Calculations on the reaction O-H* + Ru(EtCp)2 → O-Ru(EtCp)* + EtCpH (Ru(EtCp)2 = bis(ethylcyclopentadienyl)ruthenium) at a full inhibitor layer of 2,2,6,6-tetramethyl-3,5-heptanedione (enol) (bound by Hthd + OH* → C11H19O2* + H2O; 1.4 per nm²) on amorphous SiO2 with 4.1 OH per nm² (1.45 nm² cell, gas at 10 Pa) with transition-state theory on r²SCAN+rVV10 (remark: not checked against measurements; one patch of a glass that a learned potential made; the reference layer relaxed to a lower form; the slab has a lower form; with estimated vibrations) yield an Arrhenius activation energy for reaction from the adsorbed state (250 °C) of 3.23 eV, a log10(ν / s⁻¹) of the reaction out of the adsorbed state at 250 °C of 11.1, a log10[k(250 °C)/s⁻¹] for the adsorbed precursor state reacting of -20.1, a log10(k_rev/s⁻¹) at 250 °C of 5.8, an Arrhenius activation energy of the gaseous product's desorption step, 250 °C of 1.31 eV and a log10 of the frequency factor for desorption of the gaseous product in s⁻¹ at 250 °C of 17.7.